Computed values

Within HISS, In$_5$Al$_3$As$_4$Sb$_4$ (space group R3m) is found to have a calculated largest energy gap near the Fermi level of 0.376 eV and a calculated occupied-unoccupied gap of 0.376 eV.